Relaxed structures from a DFT study of W at the Σ5 (001) twist grain boundary in fcc Ir

They can include metastable forms and reference structures, such as a clean host or a free molecule. Learned potentials proposed many of the starting structures, and made any amorphous part.

A bicrystal and its third vector (Ir139W), relaxed in r2SCAN:
140
Lattice="6.0794 6.0794 0.0085 -6.0794 6.0794 0.0024 -1.209 -2.4084 27.4381" pbc="T T T"
Ir 0.003 0.001 0.861
Ir 0.002 6.081 0.861
Ir -1.225 2.445 1.163
Ir 1.236 3.634 1.171
Ir -2.44 4.848 1.163
Ir 3.639 4.849 1.172
Ir -3.63 7.309 1.171
Ir 2.449 7.31 1.169
Ir -1.226 8.525 1.173
Ir 1.235 9.714 1.171
Ir 0.61 1.812 3.001
Ir -3.034 3.039 3.031
Ir 3.045 3.039 3.04
Ir -0.6 4.27 2.994
Ir -4.263 5.475 2.993
Ir 1.817 5.475 3.002
Ir -1.807 6.685 3.004
Ir 4.272 6.685 3.001
Ir 0.61 7.892 3.001
Ir -0.601 10.348 3.004
Ir 0.006 0 4.941
Ir -1.2 2.434 4.93
Ir 1.209 3.644 4.938
Ir -2.429 4.875 4.929
Ir 3.65 4.874 4.938
Ir 0.005 6.08 4.94
Ir -3.639 7.284 4.941
Ir 2.439 7.285 4.938
Ir -1.199 8.514 4.941
Ir 1.21 9.724 4.938
Ir 0.628 1.82 6.862
Ir -3.034 3.04 6.853
Ir 3.046 3.039 6.863
Ir -0.617 4.258 6.852
Ir -4.253 5.458 6.853
Ir 1.826 5.458 6.861
Ir -1.815 6.701 6.865
Ir 4.264 6.7 6.861
Ir 0.628 7.9 6.862
Ir -0.617 10.338 6.864
Ir 0.006 -0.002 8.783
Ir -1.198 2.435 8.778
Ir 1.211 3.646 8.785
Ir -2.427 4.872 8.778
Ir 3.65 4.874 8.786
Ir 0.006 6.079 8.782
Ir -3.64 7.282 8.788
Ir 2.441 7.284 8.786
Ir -1.199 8.514 8.788
Ir 1.212 9.725 8.787
Ir -1.803 0.605 10.714
Ir 0.613 1.81 10.723
Ir -3.036 3.038 10.677
Ir 3.044 3.034 10.685
Ir -0.6 4.267 10.713
Ir -4.261 5.473 10.729
Ir 1.822 5.473 10.721
Ir -1.806 6.685 10.726
Ir 0.61 7.885 10.721
Ir -0.6 10.345 10.725
Ir -1.227 2.449 12.544
Ir -4.85 3.622 12.54
Ir -2.44 4.849 12.549
Ir 1.234 3.639 12.553
Ir 3.644 4.846 12.552
Ir -3.627 7.313 12.555
Ir 2.458 7.307 12.554
Ir -1.227 8.522 12.553
Ir 0.011 6.065 12.835
Ir 0.014 0.008 12.852
Ir -3.025 3.069 14.582
Ir 3.055 3.084 14.627
Ir -0.563 1.866 14.896
Ir -5.435 4.334 14.883
Ir 0.608 4.331 14.89
Ir -1.797 5.526 14.89
Ir 4.295 5.555 14.869
Ir -4.254 6.726 14.903
Ir 1.813 6.725 14.897
Ir -0.572 7.932 14.895
Ir -2.399 1.263 16.707
Ir 1.268 2.496 16.719
Ir -1.205 3.698 16.712
Ir -3.641 4.88 16.725
Ir 2.469 4.896 16.711
Ir -2.408 7.375 16.719
Ir 1.227 8.561 16.725
W -1.215 9.795 16.656
Ir 0.015 0.035 16.767
Ir -0.006 6.149 16.763
Ir -1.811 -0.57 18.64
Ir -3.023 3.086 18.647
Ir 3.071 3.096 18.645
Ir -5.471 4.288 18.64
Ir -0.582 1.886 18.658
Ir 0.625 4.301 18.653
Ir -1.825 5.526 18.663
Ir -4.226 6.733 18.666
Ir 1.856 6.731 18.662
Ir -0.593 7.973 18.658
Ir 0.018 0.039 20.583
Ir -2.415 1.285 20.584
Ir -4.853 2.476 20.569
Ir 1.215 2.465 20.592
Ir -1.196 3.703 20.564
Ir -3.611 4.923 20.6
Ir 2.452 4.911 20.578
Ir 0.029 6.111 20.602
Ir -2.406 7.356 20.581
Ir -1.2 9.782 20.579
Ir -1.801 -0.549 22.495
Ir -0.59 1.863 22.506
Ir -3.032 3.09 22.493
Ir 3.047 3.094 22.496
Ir -5.441 4.301 22.506
Ir 0.639 4.304 22.505
Ir -1.804 5.532 22.51
Ir -4.237 6.737 22.514
Ir 1.845 6.737 22.513
Ir -0.592 7.944 22.502
Ir 0.03 0.05 24.445
Ir -2.423 1.267 24.433
Ir -4.844 2.471 24.436
Ir 1.236 2.475 24.442
Ir -1.198 3.695 24.395
Ir -3.627 4.922 24.445
Ir 2.452 4.925 24.444
Ir 0.026 6.129 24.443
Ir -2.427 7.346 24.446
Ir -1.2 9.775 24.405
Ir -1.794 -0.572 26.263
Ir -0.598 1.889 26.275
Ir -3.004 3.1 26.266
Ir 3.074 3.102 26.275
Ir -5.47 4.293 26.276
Ir 0.609 4.296 26.274
Ir -1.795 5.506 26.275
Ir -0.601 7.967 26.273
Ir -4.237 6.737 26.584
Ir 1.844 6.738 26.582
